Calculated properties

r2SCAN+rVV10 run on bare WC(0001), ending in W, surface W atom (bonded to 6 C; 2.8 Å below the surface's top heavy atom; one of 12 alike) finished: shortest bond length W-C = 2.20 Å, longest bond length W-C = 2.21 Å
r2SCAN+rVV10 run on clean Rh(111), W atom (in C4O4W; bonded to 4 C, and to 3 Rh of the surface) of reacted W(CO)6 (split into C4O4W (on Rh) and 2 × CO (on Rh)), adsorbed at a surface density of 1.01 × 10¹⁴ per cm² (remark: other products may be lower) finished: shortest bond length W-C = 2.01 Å, longest bond length W-C = 2.08 Å, shortest bond length W-Rh (to the surface) = 2.45 Å, longest bond length W-Rh (to the surface) = 3.15 Å, height above the adsorbate-free surface's top heavy atom = 2.1 Å